Computed values

We ran HSE06 on a (100) slab of Cl3 Rb1 in P-1 (22.0 Å slab) and found that its calculated bandgap is 3.83 eV.
When a neutral Mg-on-La antisite defect in Ag1 La1 Mg2 in F-43m (64 atoms per supercell) is calculated with HISS, the electronic density of states near the Fermi level (within about 0.4 eV) is 0.565 states/eV per atom.